Simulation summary

r²SCAN+rVV10 predicts that R-3m LiRhO2(0001) on F-43m AlP(110) has a W$_{sep}$ of 0.77 J m⁻², a shortest film–substrate distance of 1.86 Å and an interface dipole (ID) of -3.39 eV.

r²SCAN with HSE06 band edges gives crystalline MoZrN$_2$/a-ZrO$_2$ (remark: a learned potential made the glass; doubtful) a barrier height Φ$_{Bp}$ of 4.114 eV.